Relaxed structures from a DFT study of these cases:
- N on Si's site with added H near the interface of SiO2 on Si0.75Ge0.25(001) strained to Si
- N on Si's site near the interface of SiO2 on Si0.75Ge0.25(001) strained to Si

They can include metastable forms and reference structures, such as a clean host or a free molecule. Learned potentials proposed many of the starting structures, and made any amorphous part.

A periodic cell (Ge20H7NO69Si112, charge -2), relaxed in r2SCAN:
209
Lattice="10.8886 0 0 0 10.8886 0 0.5327 0.1803 30.2467" pbc="T T T"
O 2.824 8.205 0.124
O 8.341 2.716 0.226
Si 4.408 4.126 0.648
Si 1.665 7.115 0.587
Si 3.943 9.324 0.624
Si 1.294 1.298 0.713
Si 9.151 9.113 0.739
Si 7.262 1.579 0.76
Si 9.45 3.785 0.834
Si 7.465 7.392 0.757
Si 2.816 5.426 1.84
Si 5.586 8.214 1.932
Si 2.837 0.045 1.959
Si 5.697 2.782 2.049
Si 8.333 5.531 1.954
Si 0.102 8.214 1.952
Si 8.301 10.857 2.084
Si 0.053 2.619 2.173
Si 4.21 6.789 3.25
Si 4.225 1.413 3.311
Si 1.512 4.078 3.312
Si 1.479 9.557 3.33
Si 7.018 4.163 3.388
Si 9.711 6.816 3.36
Si 6.862 9.558 3.397
Si 9.617 1.288 3.512
Si 2.875 8.179 4.637
Si 2.889 2.767 4.692
Ge 0.142 5.416 4.746
Ge 5.543 5.454 4.728
Si 8.312 8.193 4.684
Ge 5.513 0.028 4.774
Si 8.32 2.77 4.766
Ge 0.131 10.824 4.825
Ge 1.535 1.398 6.132
Si 4.205 4.08 6.14
Ge 1.543 6.839 6.118
Ge 6.964 6.848 6.127
Si 4.155 9.506 6.123
Ge 6.936 1.424 6.159
Si 9.671 4.064 6.172
Si 9.616 9.478 6.174
Si 0.141 2.727 7.533
Si 5.552 2.76 7.544
Si 2.882 5.443 7.516
Si 8.309 5.429 7.512
Si 5.549 8.2 7.494
Si 11.01 8.159 7.519
Si 2.855 10.878 7.523
Si 8.296 10.892 7.516
Si 4.192 1.384 8.877
Si 9.649 1.37 8.883
Si 1.543 4.054 8.869
Si 6.955 4.081 8.895
Si 4.221 6.832 8.871
Si 9.657 6.795 8.866
Si 1.492 9.518 8.877
Si 6.899 9.56 8.857
Ge 11.034 5.387 10.227
Si 2.888 8.203 10.243
Si 8.27 8.188 10.162
Si 2.896 2.734 10.29
Si 8.312 2.726 10.269
Ge 5.558 5.437 10.277
Ge 5.527 10.918 10.289
Ge 11.007 10.876 10.277
Ge 1.553 6.79 11.616
Ge 6.952 6.864 11.645
Si 9.57 9.496 11.584
Ge 1.533 1.371 11.704
Ge 6.915 1.418 11.722
Si 9.679 4.043 11.654
Si 4.225 4.077 11.724
Si 4.171 9.557 11.703
Si 10.796 7.963 12.836
Si 8.503 5.615 12.935
Si 5.582 8.247 13.029
Si 8.231 10.806 13.015
Si 11.049 2.743 13.071
Si 2.885 5.43 13.093
Si 5.63 2.857 13.182
Si 2.8 10.836 13.158
N 9.671 6.798 13.501
Si 9.623 1.289 14.262
Si 1.269 9.278 14.299
Si 4.264 6.886 14.38
Si 1.502 4.112 14.489
Si 7.166 4.298 14.492
H 9.964 6.537 14.464
Si 6.942 9.481 14.503
Si 4.21 1.433 14.556
Si 10.845 10.682 15.6
Si 8.428 2.681 15.726
Si 2.734 8.095 15.708
Si 3.038 2.981 15.939
Ge 5.8 5.764 15.856
Si 8.327 8.141 15.874
Ge 5.586 10.908 15.91
Ge 10.998 5.402 15.966
O 1.107 0.747 16.299
Si 10.161 3.502 17.085
Si 4.238 4.607 17.091
Si 3.908 9.597 17.051
Si 9.34 9.739 17.134
Si 7.314 1.183 17.158
Si 1.808 6.478 17.182
Si 0.876 1.871 17.444
O 2.375 2.515 17.421
Ge 6.902 7.247 17.541
O 3.117 5.631 17.73
O 8.408 10.985 17.723
H 3.007 10.528 17.784
O 5.037 3.973 18.367
O 6.817 2.025 18.473
H 9.69 3.75 18.468
O 1.137 7.218 18.491
O 10.011 9.006 18.47
Si 5.253 8.552 18.61
O 0.488 1.084 18.816
Si 6.347 3.426 19.115
O 7.566 4.5 19.17
O 9.592 6.437 19.204
Si 10.645 7.687 19.172
Si 8.002 6.069 19.368
O 5.857 9.855 19.456
O 4.639 7.574 19.798
Si 10.988 1.19 20.366
O 5.877 3.132 20.629
O 9.385 1.137 20.694
O 11.043 8.127 20.695
O 0.689 2.587 20.911
O 7.749 6.362 20.979
Si 5.635 10.413 20.953
O 4.664 0.809 21.059
O 0.744 10.764 21.079
O 3.281 2.995 21.243
Si 4.531 7.701 21.4
Si 4.74 2.371 21.471
O 7.064 10.877 21.53
O 1.598 4.971 21.64
Si 10.949 9.414 21.657
Si 8.615 0.247 21.816
Si 1.798 3.349 21.788
O 3.015 7.311 21.82
O 4.944 9.218 21.825
O 9.373 9.71 21.927
O 5.5 6.68 22.195
Si 7.007 6.141 22.396
Si 2.323 6.068 22.58
O 7.004 4.583 22.876
O 5.217 2.562 23.015
O 0.795 9.115 23.063
O 8.72 1.008 23.238
O 1.55 2.831 23.3
O 3.482 5.24 23.355
O 7.667 6.998 23.612
O 1.321 6.63 23.715
Si 6.222 3.532 23.836
H 2.019 3.246 24.032
Si 0.654 8.01 24.221
O 10.003 7.71 24.506
Si 8.101 1.229 24.702
O 7.221 2.588 24.689
O 5.367 4.396 24.91
Si 3.938 5.135 24.889
Si 8.552 7.221 24.943
O 7.204 10.818 25.129
O 2.775 4.217 25.557
O 4.048 6.599 25.555
O 1.335 8.545 25.57
O 9.344 1.447 25.716
O 8.672 5.814 25.754
O 7.957 8.384 25.915
O 5.444 8.855 25.939
H 2.796 10.565 26.016
Si 6.89 9.583 26.143
O 0.765 2.712 26.378
Si 4.558 7.683 26.647
Si 2.138 9.424 26.661
Si 2.04 3.586 26.849
Si 10.163 2.245 26.852
O 9.352 3.613 27.196
Si 8.959 5.191 27.222
O 3.269 8.424 27.293
O 3.111 2.631 27.585
O 6.93 10.219 27.636
O 5.275 4.178 27.653
O 5.427 6.854 27.745
O 1.63 4.809 27.808
O 1.11 9.985 27.777
O 10.181 6.037 27.899
O 5.37 1.47 27.963
O 10.353 1.199 28.078
O 7.604 5.349 28.08
Si 4.566 2.841 28.258
Si 6.02 5.462 28.337
Si 6.157 0.259 28.719
Si 0.577 5.556 28.78
Si 11.03 10.79 28.797
O 9.924 9.767 29.398
O 1.378 6.764 29.491
O 5.109 10.213 29.523
H 7.709 7.34 29.567
O 7.226 0.967 29.689
O 4.427 3.135 29.842
O 10.913 4.477 29.834
O 5.75 5.392 29.935
H 2.346 2.43 29.975
O 0.968 0.378 30.09

A periodic cell (Ge20H7NO69Si112, charge -1, net moment 1 μB), relaxed in r2SCAN:
209
Lattice="10.8886 0 0 0 10.8886 0 0.5327 0.1803 30.2467" pbc="T T T"
O 2.821 8.2 0.133
O 8.338 2.713 0.232
Si 4.404 4.125 0.634
Si 1.66 7.108 0.579
Si 3.941 9.323 0.615
Si 1.284 1.29 0.702
Si 7.456 7.386 0.742
Si 9.146 9.109 0.731
Si 7.257 1.574 0.75
Si 9.449 3.786 0.823
Si 2.813 5.424 1.836
Si 8.328 5.532 1.947
Si 0.101 8.209 1.947
Si 5.586 8.21 1.928
Si 2.832 0.046 1.952
Si 5.692 2.779 2.04
Si 8.298 10.856 2.08
Si 0.054 2.619 2.168
Si 4.211 6.782 3.245
Si 4.223 1.409 3.306
Si 1.508 4.08 3.31
Si 1.476 9.557 3.324
Si 7.012 4.159 3.38
Si 9.708 6.811 3.356
Si 6.859 9.557 3.394
Si 9.621 1.283 3.505
Si 2.875 8.178 4.637
Si 2.887 2.765 4.693
Ge 0.145 5.421 4.747
Ge 5.547 5.453 4.726
Si 8.308 8.191 4.692
Ge 5.516 0.031 4.773
Si 8.321 2.765 4.764
Ge 0.134 10.823 4.823
Ge 1.534 1.394 6.129
Si 4.208 4.081 6.136
Ge 1.543 6.841 6.116
Ge 6.959 6.846 6.128
Si 4.158 9.508 6.12
Ge 6.938 1.422 6.158
Si 9.672 4.066 6.166
Si 9.619 9.481 6.174
Si 0.144 2.726 7.531
Si 5.556 2.761 7.542
Si 2.886 5.448 7.513
Si 8.311 5.432 7.512
Si 5.552 8.204 7.498
Si 11.016 8.163 7.522
Si 2.858 10.881 7.523
Si 8.299 10.895 7.521
Si 4.198 1.384 8.875
Si 9.652 1.373 8.886
Si 1.55 4.052 8.861
Si 6.953 4.087 8.896
Si 4.22 6.836 8.875
Si 9.66 6.797 8.865
Si 1.492 9.525 8.881
Si 6.907 9.558 8.865
Ge 11.043 5.387 10.213
Si 8.279 8.186 10.174
Si 2.902 2.736 10.286
Si 8.309 2.73 10.269
Ge 5.561 5.446 10.276
Si 2.887 8.21 10.25
Ge 5.532 10.919 10.286
Ge 11.008 10.881 10.281
Si 9.696 4.042 11.639
Ge 1.558 6.779 11.608
Si 9.591 9.488 11.595
Ge 1.541 1.373 11.699
Ge 6.92 1.415 11.721
Si 4.234 4.079 11.715
Ge 6.966 6.851 11.652
Si 4.179 9.561 11.704
Si 10.821 7.942 12.85
Si 8.531 5.594 12.937
Si 5.589 8.245 13.026
Si 8.241 10.802 13.011
Si 11.051 2.739 13.065
Si 2.898 5.434 13.087
Si 5.632 2.858 13.175
Si 2.807 10.843 13.156
N 9.722 6.748 13.525
Si 9.622 1.292 14.261
Si 1.28 9.286 14.3
Si 4.268 6.892 14.381
Si 4.207 1.449 14.55
Si 1.496 4.123 14.47
Si 7.167 4.291 14.483
H 9.502 6.994 14.506
Si 6.939 9.489 14.501
Si 10.858 10.697 15.599
Si 8.424 2.687 15.719
Si 2.754 8.122 15.706
Ge 5.804 5.761 15.848
Si 3.03 2.998 15.946
Si 8.294 8.192 15.943
Ge 5.592 10.925 15.911
Ge 11.025 5.414 15.956
O 1.105 0.787 16.285
Si 10.144 3.529 17.077
Si 4.237 4.621 17.094
Si 3.918 9.622 17.056
Si 7.315 1.201 17.163
Si 1.821 6.529 17.182
Si 9.369 9.777 17.165
Si 0.869 1.897 17.446
O 2.369 2.537 17.429
Ge 6.882 7.223 17.562
O 8.418 0.124 17.728
O 3.109 5.649 17.716
H 3.003 10.549 17.777
O 5.037 3.999 18.371
O 6.807 2.042 18.469
H 9.673 3.796 18.454
O 1.133 7.241 18.49
O 10.02 9.031 18.494
Si 5.252 8.567 18.618
O 0.454 1.098 18.799
Si 6.34 3.438 19.126
O 7.568 4.503 19.179
O 9.59 6.455 19.201
Si 10.646 7.703 19.192
Si 8.007 6.069 19.388
O 5.867 9.862 19.458
O 4.629 7.584 19.791
Si 10.98 1.199 20.361
O 5.866 3.138 20.633
O 9.381 1.147 20.696
O 11.046 8.132 20.71
O 0.69 2.597 20.887
O 7.757 6.365 20.991
Si 5.638 10.417 20.96
O 4.664 0.811 21.057
O 0.744 10.771 21.063
O 3.275 2.996 21.248
Si 4.526 7.703 21.399
Si 4.733 2.371 21.478
O 7.066 10.881 21.534
O 1.593 4.979 21.628
Si 10.955 9.428 21.667
Si 8.615 0.258 21.824
Si 1.789 3.357 21.781
O 3.01 7.317 21.812
O 4.947 9.218 21.822
O 9.378 9.724 21.933
O 5.495 6.673 22.178
Si 7 6.139 22.403
Si 2.316 6.074 22.574
O 6.999 4.58 22.878
O 5.215 2.559 23.02
O 0.803 9.133 23.071
O 8.715 1.023 23.242
O 1.523 2.839 23.289
O 3.473 5.245 23.35
O 7.647 7.001 23.62
O 1.314 6.639 23.706
Si 6.217 3.532 23.841
H 1.993 3.245 24.024
Si 0.646 8.016 24.219
O 9.99 7.718 24.483
Si 8.092 1.232 24.706
O 7.213 2.591 24.701
O 5.359 4.402 24.909
Si 3.927 5.136 24.884
Si 8.547 7.225 24.94
O 7.197 10.816 25.123
O 2.767 4.211 25.547
O 4.032 6.597 25.556
O 1.315 8.536 25.58
O 9.332 1.441 25.727
O 8.678 5.816 25.75
O 7.956 8.384 25.918
O 5.44 8.851 25.932
H 2.777 10.564 26.005
Si 6.884 9.58 26.135
O 0.758 2.706 26.377
Si 4.549 7.684 26.642
Si 2.127 9.423 26.658
Si 2.033 3.582 26.839
Si 10.155 2.244 26.853
O 9.35 3.614 27.201
Si 8.954 5.191 27.217
O 3.265 8.43 27.292
O 3.104 2.629 27.581
O 6.924 10.216 27.631
O 5.269 4.176 27.65
O 5.417 6.855 27.743
O 1.625 4.806 27.799
O 1.108 9.985 27.785
O 10.172 6.038 27.906
O 5.365 1.47 27.963
O 10.348 1.202 28.087
O 7.598 5.352 28.075
Si 4.558 2.839 28.25
Si 6.014 5.463 28.327
Si 6.153 0.257 28.708
Si 0.574 5.552 28.769
Si 11.02 10.787 28.794
O 9.912 9.76 29.394
O 1.374 6.759 29.488
O 5.107 10.211 29.52
H 7.704 7.339 29.552
O 7.224 0.958 29.685
O 4.416 3.133 29.838
O 10.918 4.473 29.832
O 5.747 5.391 29.93
H 2.338 2.411 29.954
O 0.944 0.364 30.105

A periodic cell (Ge20H7NO69Si112, charge -1, net moment 1 μB), relaxed in r2SCAN:
209
Lattice="10.8886 0 0 0 10.8886 0 0.5327 0.1803 30.2467" pbc="T T T"
O 2.815 8.202 0.136
O 8.333 2.714 0.234
Si 4.399 4.125 0.637
Si 1.655 7.109 0.581
Si 3.936 9.324 0.617
Si 1.28 1.292 0.704
Si 7.451 7.388 0.745
Si 9.142 9.111 0.733
Si 7.252 1.575 0.753
Si 9.444 3.788 0.825
Si 2.808 5.425 1.839
Si 8.323 5.534 1.95
Si 0.095 8.211 1.95
Si 5.581 8.212 1.931
Si 2.828 0.048 1.955
Si 5.687 2.78 2.043
Si 8.293 10.858 2.083
Si 0.049 2.621 2.17
Si 4.204 6.784 3.249
Si 4.217 1.412 3.31
Si 1.501 4.082 3.314
Si 1.469 9.56 3.326
Si 7.006 4.163 3.383
Si 9.702 6.814 3.36
Si 6.853 9.56 3.396
Si 9.615 1.286 3.508
Si 2.868 8.181 4.639
Si 2.881 2.767 4.697
Ge 5.539 5.456 4.73
Si 8.301 8.195 4.695
Ge 5.51 0.034 4.776
Si 8.315 2.769 4.766
Ge 0.138 5.424 4.751
Ge 0.128 10.827 4.826
Ge 1.527 1.399 6.135
Si 4.2 4.084 6.141
Ge 1.536 6.844 6.121
Ge 6.951 6.849 6.132
Si 4.15 9.511 6.122
Ge 6.931 1.428 6.16
Si 9.665 4.069 6.171
Si 9.611 9.485 6.177
Si 0.138 2.732 7.538
Si 5.549 2.764 7.547
Si 8.303 5.436 7.516
Si 2.876 5.45 7.52
Si 5.541 8.206 7.501
Si 11.007 8.167 7.525
Si 2.851 10.884 7.527
Si 8.293 10.903 7.523
Si 4.189 1.389 8.879
Si 9.646 1.38 8.892
Si 1.539 4.059 8.874
Si 6.947 4.089 8.901
Si 4.209 6.839 8.882
Si 9.654 6.8 8.87
Si 1.485 9.527 8.884
Si 6.895 9.567 8.86
Ge 11.032 5.394 10.231
Si 8.268 8.196 10.163
Si 2.894 2.741 10.293
Si 8.309 2.742 10.278
Ge 5.551 5.443 10.28
Si 2.869 8.206 10.257
Ge 5.524 10.924 10.288
Ge 11.007 10.891 10.284
Ge 1.536 6.79 11.634
Ge 6.95 6.868 11.639
Si 9.573 9.503 11.582
Ge 1.532 1.384 11.712
Ge 6.912 1.426 11.718
Si 4.222 4.082 11.728
Si 9.679 4.06 11.665
Si 4.161 9.567 11.697
Si 8.496 5.632 12.947
Si 10.779 7.972 12.857
Si 5.561 8.242 13.014
Si 8.24 10.822 13.005
Si 11.051 2.758 13.083
Si 2.879 5.429 13.104
Si 5.628 2.859 13.182
Si 2.802 10.845 13.16
N 9.616 6.851 13.552
Si 9.626 1.298 14.268
Si 1.282 9.279 14.3
Si 4.259 6.888 14.386
Si 1.491 4.127 14.517
Si 7.168 4.29 14.489
H 9.939 6.563 14.498
Si 6.908 9.508 14.459
Si 4.21 1.442 14.555
Si 10.874 10.7 15.59
Si 8.44 2.69 15.734
Si 2.739 8.099 15.719
Ge 5.801 5.752 15.844
Si 8.231 8.236 15.922
Ge 5.592 10.92 15.918
Si 3.037 2.985 15.95
Ge 10.995 5.435 15.992
O 1.126 0.771 16.29
Si 10.173 3.516 17.093
Si 4.25 4.602 17.099
Si 3.919 9.602 17.052
Si 9.403 9.765 17.148
Si 7.332 1.187 17.162
Si 1.825 6.481 17.203
O 2.387 2.52 17.438
Si 0.886 1.88 17.453
Ge 6.888 7.201 17.559
O 3.138 5.634 17.736
O 8.429 10.981 17.714
H 3.022 10.531 17.793
O 5.065 3.97 18.361
O 6.835 2.015 18.481
H 9.696 3.747 18.476
O 1.163 7.214 18.518
O 10.038 8.993 18.464
Si 5.259 8.556 18.615
O 0.475 1.071 18.804
Si 6.365 3.417 19.125
O 7.588 4.488 19.173
O 9.607 6.436 19.207
Si 10.666 7.681 19.193
Si 8.025 6.052 19.385
O 5.87 9.856 19.45
O 4.649 7.571 19.793
Si 10.994 1.19 20.363
O 5.889 3.128 20.633
O 9.393 1.142 20.695
O 11.045 8.131 20.71
O 0.708 2.59 20.882
O 7.756 6.355 20.983
Si 5.643 10.415 20.951
O 4.67 0.81 21.05
O 0.753 10.765 21.075
O 3.292 3.003 21.235
Si 4.536 7.7 21.399
Si 4.745 2.37 21.473
O 7.072 10.879 21.522
O 1.601 4.974 21.631
Si 10.956 9.423 21.671
Si 8.62 0.256 21.82
Si 1.805 3.353 21.775
O 3.018 7.312 21.809
O 4.951 9.218 21.816
O 9.38 9.72 21.934
O 5.505 6.678 22.188
Si 7.009 6.136 22.402
Si 2.325 6.071 22.574
O 7.003 4.58 22.88
O 5.219 2.558 23.017
O 0.8 9.124 23.075
O 8.715 1.021 23.239
O 1.548 2.826 23.282
O 3.484 5.244 23.35
O 7.669 6.999 23.611
O 1.325 6.635 23.708
Si 6.22 3.531 23.842
H 2.011 3.237 24.019
Si 0.656 8.009 24.226
O 10.005 7.705 24.507
Si 8.094 1.23 24.704
O 7.216 2.59 24.7
O 5.361 4.397 24.912
Si 3.932 5.135 24.886
Si 8.552 7.22 24.944
O 7.197 10.816 25.123
O 2.767 4.212 25.547
O 4.037 6.595 25.559
O 1.333 8.537 25.58
O 9.336 1.439 25.722
O 8.665 5.812 25.756
O 7.957 8.384 25.913
O 5.441 8.85 25.933
H 2.784 10.568 26.023
Si 6.885 9.58 26.135
O 0.758 2.707 26.375
Si 4.553 7.682 26.645
Si 2.134 9.421 26.667
Si 2.033 3.583 26.838
Si 10.157 2.242 26.851
O 9.35 3.61 27.201
Si 8.952 5.186 27.221
O 3.271 8.427 27.3
O 3.103 2.63 27.582
O 6.923 10.216 27.631
O 5.268 4.176 27.653
O 5.425 6.854 27.744
O 1.623 4.807 27.8
O 1.107 9.976 27.79
O 10.171 6.036 27.904
O 5.362 1.469 27.965
O 10.35 1.198 28.083
O 7.599 5.343 28.086
Si 4.556 2.839 28.253
Si 6.014 5.461 28.332
Si 6.151 0.256 28.71
Si 0.571 5.551 28.77
Si 11.02 10.784 28.795
O 9.909 9.761 29.397
O 1.37 6.758 29.49
O 5.104 10.21 29.521
H 7.7 7.341 29.555
O 7.22 0.958 29.688
O 4.413 3.133 29.84
O 10.913 4.473 29.832
O 5.741 5.392 29.933
H 2.332 2.414 29.956
O 0.942 0.365 30.106

A periodic cell (Ge20H7NO69Si112, charge -2), relaxed in r2SCAN:
209
Lattice="10.8886 0 0 0 10.8886 0 0.5327 0.1803 30.2467" pbc="T T T"
O 2.818 8.219 0.136
O 8.325 2.737 0.244
Si 4.405 4.133 0.649
Si 1.658 7.125 0.59
Si 3.937 9.34 0.634
Si 1.284 1.308 0.716
Si 7.251 1.589 0.765
Si 9.437 3.806 0.847
Si 7.456 7.407 0.77
Si 9.149 9.13 0.757
Si 2.811 5.439 1.846
Si 2.829 0.066 1.974
Si 8.327 5.556 1.98
Si 0.106 8.231 1.963
Si 5.58 8.231 1.952
Si 5.689 2.795 2.062
Si 8.293 10.879 2.1
Si 0.042 2.631 2.183
Si 4.216 1.434 3.333
Si 1.501 4.099 3.324
Si 4.202 6.801 3.267
Si 7.005 4.18 3.407
Si 9.711 6.849 3.382
Si 1.474 9.579 3.35
Si 6.852 9.585 3.417
Si 9.609 1.307 3.533
Si 2.881 2.795 4.72
Si 2.871 8.199 4.665
Si 8.31 8.235 4.719
Ge 5.513 0.059 4.801
Si 8.314 2.791 4.797
Ge 0.144 5.45 4.766
Ge 5.539 5.478 4.754
Ge 0.129 10.851 4.849
Ge 1.532 6.871 6.15
Ge 6.969 6.873 6.139
Si 4.16 9.53 6.146
Ge 1.521 1.431 6.159
Ge 6.929 1.452 6.197
Si 4.193 4.114 6.174
Si 9.667 4.103 6.188
Si 9.606 9.535 6.22
Si 8.313 5.469 7.538
Si 5.574 8.229 7.512
Si 2.847 10.906 7.537
Si 8.302 0.076 7.592
Si 5.553 2.8 7.579
Si 11.02 2.771 7.563
Si 2.869 5.479 7.557
Si 10.991 8.192 7.55
Si 4.187 1.409 8.887
Si 1.511 4.097 8.915
Si 6.962 4.13 8.935
Si 9.655 6.82 8.915
Si 4.235 6.873 8.882
Si 1.463 9.566 8.891
Si 6.929 9.57 8.902
Si 9.64 1.482 8.972
Si 2.874 8.234 10.218
Si 8.304 8.211 10.245
Si 2.874 2.754 10.293
Ge 11.029 5.445 10.309
Ge 5.56 5.475 10.303
Ge 5.537 10.942 10.281
Ge 10.97 10.912 10.304
Si 8.333 2.892 10.407
Ge 1.577 6.862 11.641
Ge 1.498 1.411 11.711
Ge 6.926 1.435 11.711
Si 4.222 4.076 11.712
Ge 6.93 6.902 11.702
Si 9.675 9.454 11.667
Si 4.113 9.619 11.659
Si 9.645 4.297 11.893
Si 10.852 7.908 12.976
Si 5.463 8.271 12.976
Si 8.253 10.807 12.973
Si 11.026 2.793 13.088
Si 2.895 5.436 13.068
Si 5.529 2.754 13.168
Si 2.783 10.872 13.157
Si 8.203 5.676 13.303
Si 9.623 1.287 14.244
Si 1.355 9.277 14.22
Si 4.239 6.877 14.387
Si 6.801 9.554 14.378
Si 4.147 1.397 14.545
Si 1.551 4.089 14.471
Si 6.957 4.086 14.516
N 8.616 6.759 14.624
H 9.523 6.413 15.037
Si 10.88 10.633 15.486
Si 8.053 8.048 15.63
Si 8.402 2.621 15.727
Si 2.725 8.072 15.732
Ge 5.719 5.67 15.843
Si 3.011 2.931 15.934
Ge 11.093 5.412 15.884
Ge 5.532 10.906 15.897
O 1.06 0.655 16.34
Si 9.378 9.53 16.889
Si 10.166 3.527 16.994
Si 7.333 1.052 17.109
Si 4.218 4.512 17.11
Si 3.912 9.563 17.067
Si 1.855 6.395 17.204
Si 0.812 1.843 17.41
O 2.322 2.463 17.406
Ge 6.857 7.135 17.509
O 8.333 10.684 17.496
O 3.133 5.534 17.811
H 3.029 10.489 17.829
O 10.001 8.796 18.235
O 5.089 3.785 18.291
H 9.732 3.784 18.388
O 6.928 1.864 18.488
O 1.158 7.086 18.529
Si 5.273 8.511 18.604
O 0.373 1.105 18.795
Si 6.393 3.276 19.077
O 7.576 4.393 19.143
Si 10.628 7.576 19.099
O 9.581 6.327 19.185
Si 7.991 5.966 19.333
O 5.892 9.798 19.47
O 4.654 7.531 19.79
Si 10.931 1.191 20.352
O 5.891 3.023 20.591
O 10.953 8.129 20.599
O 9.332 1.145 20.705
O 0.671 2.561 20.916
O 7.715 6.288 20.936
O 4.615 0.752 21.04
Si 5.616 10.374 20.953
O 0.685 10.745 21.029
O 3.277 2.976 21.203
Si 4.723 2.317 21.439
Si 4.525 7.66 21.39
O 1.581 4.938 21.644
Si 10.889 9.39 21.59
O 7.016 10.885 21.566
Si 8.575 0.237 21.822
Si 1.798 3.317 21.773
O 3.004 7.273 21.798
O 4.929 9.177 21.823
O 9.318 9.69 21.89
O 5.492 6.644 22.195
Si 6.997 6.093 22.369
Si 2.306 6.043 22.572
O 6.983 4.538 22.856
O 5.191 2.526 22.987
O 0.753 9.071 22.981
O 8.723 0.97 23.255
O 1.582 2.785 23.287
O 3.463 5.22 23.354
O 7.683 6.95 23.576
O 1.304 6.619 23.702
Si 6.194 3.492 23.813
H 2.043 3.214 24.015
Si 0.635 8.009 24.179
O 9.99 7.718 24.509
Si 8.088 1.209 24.707
O 7.193 2.556 24.673
O 5.345 4.357 24.894
Si 3.928 5.116 24.884
Si 8.54 7.201 24.92
O 7.193 10.8 25.14
O 4.055 6.58 25.547
O 1.336 8.592 25.5
O 2.761 4.212 25.564
O 9.324 1.45 25.727
O 8.676 5.8 25.742
O 7.916 8.351 25.892
O 5.413 8.858 25.954
H 2.801 10.58 26.049
Si 6.87 9.565 26.147
O 0.753 2.71 26.392
Si 4.531 7.673 26.645
Si 2.116 9.426 26.642
Si 10.147 2.246 26.86
Si 2.03 3.583 26.857
O 9.34 3.615 27.209
Si 8.953 5.194 27.219
O 3.224 8.397 27.273
O 3.107 2.631 27.594
O 6.924 10.204 27.643
O 5.273 4.178 27.652
O 1.622 4.806 27.82
O 5.399 6.855 27.753
O 1.07 9.967 27.754
O 10.176 6.041 27.896
O 5.371 1.471 27.963
O 10.336 1.2 28.086
O 7.595 5.371 28.07
Si 4.565 2.841 28.26
Si 6.011 5.467 28.335
Si 6.158 0.259 28.72
Si 0.568 5.562 28.783
Si 11.024 10.789 28.792
O 9.919 9.779 29.417
O 1.369 6.772 29.495
O 5.105 10.222 29.531
H 7.708 7.355 29.578
O 7.227 0.971 29.69
O 4.432 3.137 29.844
O 10.898 4.493 29.844
O 5.75 5.394 29.935
H 2.342 2.458 29.998
O 0.993 0.382 30.065
